Simulation summary

## amorphous In-Ga oxide (In:Ga = 3:1), In atom (bonded to 6 O at 2.10 to 2.50 Å), defect-free, quenched sample 3
LAK on r2SCAN geometries results
remark: such values missed their lab check, which had only other elements; a learned potential made the glass
¹¹⁵In NQCC (C_Q): -181 MHz

## amorphous InGaZnO4 of low density (5.24 g/cm³), In atom (bonded to 5 O; 2.60 Å from the defect) at interstitial H (charge -1; as a hydroxyl; nearest metals Ga at 2.5 Å, In at 2.6 Å, Zn at 2.8 Å, In at 3.0 Å and In at 3.1 Å)
HSE06 on r2SCAN geometries results
remark: such values missed their lab check, which had only other elements; a learned potential made the glass; metals trap two of the electrons, and in HSE06 such forms are almost never as stable as charge +1
¹¹⁵In NQCC (C_Q): -388 MHz

## amorphous In-Ga-Zn-O (In:Ga:Zn = 2:1:1), In atom (bonded to 5 O; 3.88 Å from the defect) (the higher in coupling of 2 such) at an O vacancy holding one H (charge +1; as H on metal; the missing O was bonded to 1 In, 1 Ga and 2 Zn; nearest metals In at 1.9 Å, Zn at 2.0 Å, Zn at 2.1 Å, Ga at 2.2 Å and Ga at 3.6 Å)
HSE06 on r2SCAN geometries results
remark: such values missed their lab check, which had only other elements; a learned potential made the glass; the sign means little, as η is near 1
¹¹⁵In NQCC (C_Q): 269 MHz

## amorphous In-Ga-Zn-O (In:Ga:Zn = 3:1:1), In atom (bonded to 6 O; 3.62 Å from the defect) at an O vacancy holding one H (charge -1; as H on metal; the missing O was bonded to 3 In and 1 Ga; nearest metals Ga at 1.4 Å, In at 2.0 Å, In at 2.5 Å, In at 3.6 Å and Ga at 3.9 Å)
HSE06 on r2SCAN geometries results
remark: such values missed their lab check, which had only other elements; a learned potential made the glass; metals trap two of the electrons, and in HSE06 such forms are almost never as stable as charge +1
¹¹⁵In NQCC (C_Q): -118 MHz

## amorphous In-Ga oxide (In:Ga = 1:1), In atom (bonded to 4 O and 1 H; to 4 O without the defect; 2.30 Å from the defect) at interstitial H (charge -1; as H on metal; nearest metals In at 1.8 Å, Ga at 2.1 Å, In at 2.3 Å, Ga at 3.3 Å and In at 3.4 Å)
r2SCAN results
remark: such values missed their lab check, which had only other elements; a learned potential made the glass; usually not the lowest form at this charge; the sign means little, as η is near 1
¹¹⁵In NQCC (C_Q): 227 MHz
EFG asymmetry parameter η: 0.97

## amorphous In-Ga-Zn oxide (In:Ga:Zn = 5:1:6), In atom (bonded to 5 O; to 6 O without the defect; 2.66 Å from the defect) at interstitial H (charge +1; as a hydroxyl; nearest metals In at 2.5 Å, In at 2.7 Å, In at 2.7 Å, Zn at 2.8 Å and Zn at 3.0 Å)
HSE06 on r2SCAN geometries results
remark: such values missed their lab check, which had only other elements; a learned potential made the glass
¹¹⁵In NQCC (C_Q): 339 MHz

## amorphous In<sub>2</sub>O<sub>3</sub> (a-In<sub>2</sub>O<sub>3</sub>), In atom (bonded to 5 O at 2.08 to 2.17 Å), defect-free, melt-quenched sample 2
r2SCAN with semicore states results
remark: such values missed their lab check, which had only other elements; a learned potential made the glass
¹¹⁵In NQCC (C_Q): 218 MHz

## amorphous In-Ga-Zn-O (In:Ga:Zn = 4:1:1), In atom (bonded to 6 O at 2.06 to 2.53 Å), defect-free, melt-quenched sample 1
LAK on r2SCAN geometries results
remark: such values missed their lab check, which had only other elements; a learned potential made the glass
¹¹⁵In NQCC (C_Q): -136 MHz

## amorphous In-Ga-Zn-O (In:Ga:Zn = 4:2:3), In atom (bonded to 4 O; 2.71 Å from the defect) at interstitial H (charge +1; as a hydroxyl; nearest metals Zn at 2.4 Å, In at 2.5 Å, Zn at 2.6 Å, In at 2.7 Å and Ga at 3.0 Å)
LAK on r2SCAN geometries results
remark: such values missed their lab check, which had only other elements; a learned potential made the glass; the sign means little, as η is near 1
¹¹⁵In NQCC (C_Q): -223 MHz